HSE12+SOC predicts that PtAg3 (P63/mmc) (started as Cmcm) has an average DOS within approximately ±0.2 eV of the Fermi level of 0.249 states/eV per atom and a ΔE (vs. I4/mmm phase) of 138.6 meV/atom.